## Ba₂Fe₄P₃Br₃ [Amm2], under uniaxial strain of +1.5% in the [100] direction
GGA-PBEsol results
magnetic moment: 0.9 μ_B/atom

## hexagonal sodium antimonide [P6₃/mmc]
LDA (VWN) results
calculated bandgap: 0.4 eV
experiment: band gap 1.1 eV (α)

## ordered Zr₀.₅Ti₀.₅Si [Pmmn]
PET-OMAD-S (machine-learned potential) results
remark: without LO-TO splitting
ω_max(Γ): 398 cm^-1

## cupric oxide [P4₂/mmc], (001) biaxial strain, ε = +1.5%
MACE-MPA-0 (machine-learned potential) results
energy difference ΔE with respect to the unstrained lattice: 2.683 meV atom⁻¹
average in-plane stress (tensile positive): 2.545 GPa

## Ga₃N₂Sb [P3m1], (0001) biaxial strain, ε = +0.75%
r²SCAN+rVV10 results
remark: doubtful: the k-mesh, or the interpolation on it, may be too coarse
density of electronic states g(E) within roughly 0.2 eV on either side of the Fermi level: 0.172 states/eV per atom

## Zr₂Mo₅CrN₈ [P2/m], under an applied pressure of 9 GPa
GGA-PBEsol results
density of electronic states g(E) within roughly 0.4 eV on either side of the Fermi level: 0.434 states/eV per atom

## gold(I) bromide [P4₂/ncm], (001)-plane biaxial strain: +1.6%, cell clamped out of plane
PBE0@PBE results
calculated bandgap: 3.2 eV

## Ga₅AlN₆ [Cm], (001) biaxial strain, ε = -1.5%
GGA-PBE results
directionally averaged hole effective mass (harmonic mean): 0.460 m_0
energy difference ΔE with respect to the unstrained lattice: 5.875 meV atom⁻¹
average in-plane stress (tensile positive): -5.386 GPa

## VRu₂NbO₈ [Pm], with the lattice vectors of VTa₂NbO₈
r2SCAN meta-GGA results
magnetic moment: 0.2 μ_B/atom

## CuCd₂Al [Pm]
MACE-MPA-0 (machine-learned potential) results
ΔEf: 0.0 eV atom⁻¹

## 2H-tin disulfide, (0001)-plane biaxial strain: -2.4%, cell clamped out of plane
PBE+D3(BJ) results
energy difference ΔE with respect to the unstrained lattice: 13.94 meV atom⁻¹
average in-plane stress (tensile positive): -4.274 GPa

## WMoCo2Al4 [Pmm2], -1% biaxial strain in the (001) plane
GGA-PBE results
remark: not the ground state
longest Co–X distance (X = first-shell neighbor): 2.957 Å
strain along the (001) plane normal: 0.929 %

## In₃PAsSb [P3m1]
GGA-PBEsol results
remark: doubtful: it includes the strain energy of another functional's geometry
ΔEf: -0.1 eV atom⁻¹

## SrPbZr₂O₆ [Pmm2], (010)-plane biaxial strain: +1.6%, cell clamped out of plane
GGA-PBE results
energy difference ΔE with respect to the unstrained lattice: 5.673 meV atom⁻¹
average in-plane stress (tensile positive): 3.832 GPa

## antiperovskite Fe₃GaN, FM
GGA-PBE results
spin polarization near EF: -26.77 %
maximum atom-resolved spin moment: 1.822 Bohr magnetons

## CeIr₂P₂ [P4/nmm]
GGA-PBEsol results
calculated bandgap: 0.0 eV